Relaxed structures from a DFT study of the gas-phase protolysis AlCl2F + HCl → AlCl3 + HF

They can include metastable forms and fragments. Learned potentials proposed many of the starting structures.

The reactants' complex (1 Al, 3 Cl, 1 F and 1 H atoms, singlet), relaxed in ωB97X-D3(BJ):
6
pbc="F F F"
Al -0.52 0.125 0.471
Cl -0.259 -1.184 2.068
Cl -0.554 2.175 0.834
F -1.308 -0.438 -0.876
Cl 1.647 -0.122 -0.737
H 0.993 -0.555 -1.76
